With r²SCAN+rVV10, we obtain for B3-type Al0.75Sc0.25N:Zr with cation-site occupancies of 6.25% Zr and 2.08% compensating vacancies (0 GPa, Al32Sc12Zr3N48 quasirandom supercell, single configuration) (remark: the same calculation in HSE06 missed its lab check) a computed bandgap (counting any defect levels) of 2.04 eV. Calculations on a substrate-free HfO2 film with a thickness of 6 cation layers, cut parallel to the (001) plane of the polar Pca21 crystal (bulk P ∥ c, 2 HF/face taken up in a 26 Å² cell, P+ and P− faces as cut) with HSE06 on r²SCAN+rVV10 geometries (remark: not checked against measurements; the film left that phase as it relaxed, and what it became depends on the search; sensitive to the arrangement of H; the k-mesh can miss a band edge) yield an IE (positive polar face) of 7.51 eV, an IP (P⁻ surface) of 7.16 eV, an electron affinity (positive polarization face) of 1.67 eV, an Eea (negatively polarised face) of 1.31 eV and a computed bandgap (counting any surface states) of 5.84 eV. Calculations on an O atom (bonded to 4 Ga; 3.96 Å from the defect) at an O vacancy holding one H (charge +1; as H on metal; the missing O was bonded to 2 Ga and 1 Zn; nearest metals Ga at 1.9 Å, Ga at 2.0 Å, Ga at 3.2 Å, Ga at 3.3 Å and Zn at 3.5 Å) in amorphous Ga-Zn oxide (Ga:Zn = 5:1) with r2SCAN meta-GGA (remark: such values missed their lab check; a learned potential made the glass) yield a ¹⁷O quadrupole coupling C_Q (eQV_zz/h) of -2.76 MHz and an EFG tensor asymmetry of 0.85. With DFT (PBEsol), we obtain for wurtzite-type GaN substituted with calcium on 6.25% of the cation sites and compensating nitrogen vacancies on 2.08% of the nitrogen sites (zero external stress, single Ga45Ca3N47 SQS cell, concerted ferroelectric switching via layered hexagonal geometry) (remark: the same calculation in r2SCAN+rVV10 missed its lab check; real films switch at far lower fields) an intrinsic Ec from the steepest slope of the path (forward) of 38.5 MV/cm and an intrinsic coercive field from max. dE/dP along the path, backward switching of 38.5 MV/cm. With r2SCAN meta-GGA, we obtain for C on Si's site next to interstitial H in 4H-SiC (space group P63mc) (4H polytype, charge -1, Cs symmetry, local vibrational mode: the 3rd highest of 3, a bend or wag of H across its bond to C) a harmonic frequency shift on replacing the defect's hydrogen with deuterium of -343.7 1/cm, a harmonic isotopic frequency ratio ω_H/ωD (D substituted for the H atom of the defect) of 1.339, a Δω_harm (¹²C→¹³C at defect C) of -1.1 1/cm and a harmonic isotopic shift Δν relative to ¹²C on ¹³C labeling of a single site 1.63 Å from the C of the defect of -1.7 1/cm. Calculations on a Zn atom (neighbours O at 1.84, 1.90 and 1.92 Å; nearest metal Zn at 2.97 Å) in a-GaZnO (Ga:Zn = 1:5) (pristine, quenched model 2) with r2SCAN meta-GGA (remark: not checked against measurements; a learned potential made the glass) yield an initial-state Zn 1s core-level binding energy shift relative to the Zn average in the defect-free film of 0.55 eV. Calculations on a-InGaZnO (In:Ga:Zn = 1:2:1) with one O atom replaced by N (EF − E_CBM = 0, vs. ½N2 and ½O2) with HSE06 (relaxed in HSE06) (remark: a learned potential made the glass; not checked against measurements, and a related check on crystals missed) yield a std. dev. of formation energy over sites, q = +1 of 0.56 eV, a std. dev. of formation energy over sites, q = 0 of 0.19 eV and a std. dev. of formation energy over sites, q = -1 of 0.31 eV. With CCSD(T)//ωB97X-D3(BJ), we obtain for the gas-phase dissociation GaCl(PH3) → Ga(PH3) + Cl (remark: not checked against measurements) a bond dissociation energy at 0 K of 4.67 eV. With LAK on r²SCAN geometries, we obtain for an O atom (bonded to 2 In and 1 Ga at 1.83 to 2.20 Å) in amorphous In-Ga-Zn oxide (In:Ga:Zn = 5:1:3) (defect-free, quenched sample 1) (remark: such values missed their lab check; a learned potential made the glass) a ¹⁷O quadrupole coupling C_Q (eQV_zz/h) of 4.13 MHz. Calculations on a Fe interstitial (Fe_{i}) in zinc-blende SiGe (space group F-43m, no. 216) (ordered alloy, lowest-energy configuration for each charge state) with r2SCAN meta-GGA (remark: not checked against measurements) yield a V_rel (q = 0) of 2.3 Å3, a dE_f/dε for biaxial strain in the (001) plane, tension positive, q = 0 of -15 meV/% and a ∂E_form/∂ε for [110] uniaxial loading with free lateral relaxation, tensile strain positive, charge 0 of -7 meV/%. With scalar-relativistic r²SCAN, we obtain for the Be + Fe system (two neutral atoms in free space) (lowest electronic state found, unrestricted calculation) (remark: spin-contaminated, so the true ground state's may differ) a net unpaired electron count at an internuclear distance of 1.3 Å of 2, a net unpaired electron count at an internuclear distance of 1.4 Å of 2, a net unpaired electron count at an internuclear distance of 1.5 Å of 2, a net unpaired electron count at an internuclear distance of 1.6 Å of 2 and a net unpaired electron count at an internuclear distance of 2 Å of 4. With r²SCAN + dilute-defect thermodynamics, we obtain for ZrSi2 (space group Cmcm, no. 63) (0.2 at% Zr above stoichiometry) (remark: this method missed its lab check on diffusion in compounds; a lower path may exist) a c-axis effective activation energy for diffusion mediated by Zr vacancies at 300 °C, E_f + Em of 8.44 eV, a Q_eff for c-axis diffusion via divacancies at 300 °C, E_f + Em of 5.80 eV and a Q_eff (Zr interstitial, ∥ c, 300 °C), formation plus migration of 4.62 eV. With optB88-vdW//rev-vdW-DF2, we obtain for the bond scission of adsorbed CH2C(CH2)NH that gives CH2C(CH2)N* and H* on copper (111) (remark: not checked against measurements) a ΔE of reaction with adsorbates at infinite separation of 0.72 eV. With r²SCAN+rVV10, we obtain for wurtzite Al0.75Sc0.25N alloyed with Ca at 2.08% of the metal sites and O at 2.08% of the non-metal sites (fully relaxed, single Al35Sc12CaN47O SQS, single domain) (remark: this method missed its lab check) a piezoelectric strain constant d33 of 15.9 pm/V, a piezoelectric strain constant d31 of -5.9 pm/V, a piezoelectric strain constant d15 of -2.9 pm/V and a d33,f of a substrate-clamped film along the c axis of 9.53 pm/V. Calculations on an O atom (bonded to 1 In, 1 Ga and 2 Zn; 3.41 Å from the defect) at an O vacancy holding two H (charge 0; as two H on metals; the missing O was bonded to 2 In and 1 Ga; nearest metals Ga at 1.8 Å, In at 2.1 Å, In at 2.4 Å, Ga at 3.4 Å and Zn at 3.5 Å) in amorphous InGaZnO_x (In/Ga/Zn molar ratio 3/1/2) with HSE06 on r²SCAN geometries (remark: such values missed their lab check; a learned potential made the glass) yield a ¹⁷O quadrupole coupling C_Q (eQV_zz/h) of 2.34 MHz. Calculations on the gas-phase dissociative ionization e⁻ + GaCl(AsH3) → Ga(AsH3)⁺ + Cl + 2 e⁻ with r²SCAN-D4//ωB97X-D3(BJ) (remark: not checked against measurements) yield a thermodynamic energy threshold E_thr at 0 K of 10.24 eV. Calculations on the reaction SiH4(g) → SiH3* + H* (dissociative adsorption) at the two atoms of one dimer (bare Si and bare Si) on clean silicon (001) 2×1 surface under an equibiaxial in-plane strain of −3.0% (surface cell area 2.22 nm²) with transition-state theory on HSE06-D3(BJ)//r²SCAN+rVV10 (remark: r2SCAN+rVV10 missed its lab check on barriers) yield a log10 of the rate coefficient in s⁻¹ for crossing the barrier out of the adsorbed state at 800 °C of 10.4 and a log10 of the rate coefficient in s⁻¹ for crossing the barrier out of the adsorbed state at 1000 °C of 10.7. With rev-vdW-DF2 on r²SCAN+rVV10 geometries, we obtain for one Xe atom in non-crystalline silicon oxycarbide containing 9 atom % C but no H (simulation cell Si42C10O64) (bottleneck of one cell, ring = 9 Si + 9 O, d(bottleneck center–nearest atom) = 2.46 Å in the unperturbed host, guest–host d_min = 2.73 Å for Xe···O) (remark: not checked against measurements; the glass is a bond-switching model) an ETS − E_gas for permeation (TS: highest point of the easiest path through the glass, gas: free-gas reference state) of 1.68 eV and a diffusion barrier (highest point on the lowest-barrier path through the glass, relative to the lowest-energy site) of 2.04 eV. With r²SCAN+rVV10, we obtain for wurtzite-structure AlN with 33.3% of its cation sites occupied by In ((0001) layer biaxially strained by 0%, one Al32In16N48 quasirandom cell, no configurational averaging) a cell volume normalised by the number of cation sites of 23.78 Å3, an axial ratio of 1.612, an internal parameter u averaged over the cell of 0.3798 and a half the trace of the in-plane stress tensor (tensile positive) of 0.0 GPa. With DFT-LDA, we obtain for In/V co-substituted rutile TiO2 (1 In and 1 V per 8 f.u., each replacing one Ti) (most stable configuration found, cell and ions fully relaxed, P1 symmetry, ideal rutile axes (a ≤ b)) (remark: the same calculation in PBEsol on the r2SCAN+rVV10 structure missed its lab check) a high-frequency dielectric constant along a of 6.80, an optical dielectric constant along the b axis of 6.71 and an ε∞ along c of 7.93. Calculations on As on Zn's site in wurtzite ZnO (space group P63mc) (charge +2, spin 1/2, about C3v symmetry, nucleus: Zn with 4 O at 1.94 to 2.16 Å, 3.35 Å from the atom with the most spin, mean of 3 alike) with HSE06 hybrid DFT (remark: this charge is never the stable one; the isotropic part lacks core polarization) yield a ⁶⁷Zn isotropic hyperfine interaction A_iso of 2.12 MHz and a ⁶⁷Zn anisotropic hyperfine constant b (A∥ = a + 2b) of 0.25 MHz. Calculations on Pt_2 on Ru(0001)-(2×2)-O (0.25 ML, hcp sites) (lowest-energy geometry found, no chemical reaction with the support) with RPBE (remark: the same calculation in r2SCAN+rVV10 missed its lab check; rests on an intact structure that is metastable against reacting with the surface) yield a cluster binding energy per atom vs. separated adatoms on the surface (positive = bound) of 0.03 eV, an E_detach (one atom to an isolated adatom) of 0.06 eV, an energy per metal atom referenced to the bulk phase of the metal of 0.88 eV and a cohesive energy per atom of the adsorbed cluster, including its bonding to the surface, vs. free atoms (positive = bound) of 3.95 eV. Calculations on the solution-phase Si-Si bond oxidation of Si(SiH3)F2-SiH3 (Si cluster model, oxidizer: H2SO5, solvent: water) (microsolvated by 3 additional waters, 1 M etchant with its components preassociated, oxidation via a stepwise route) with ωB97M-V/SMD//B3LYP-D4 (remark: this method missed its lab check; in ωB97M-V/SMD it lies below a neighboring minimum, so is no barrier from that side) yield a G(TS1) − G(separated reactants) for Si–O bond formation with H transfer at 25 °C of 57.3 kJ mol⁻¹. With binary-encounter-Bethe (BEB) theory on Hartree-Fock orbitals with an ωB97M-V threshold, we obtain for gaseous W(C2H4)(CO)4 (name: tetracarbonyl(ethylene)tungsten) (remark: not checked against measurements; Hartree-Fock's electronic state may differ from DFT's) a total electron-impact ionization cross section at 8 eV of 0.0505 Å², a total electron-impact ionization cross section at 10 eV of 0.867 Å², a total electron-impact ionization cross section at 12 eV of 1.91 Å², a total electron-impact ionization cross section at 15 eV of 3.42 Å², a total electron-impact ionization cross section at 20 eV of 6.60 Å² and a total electron-impact ionization cross section at 30 eV of 12.8 Å².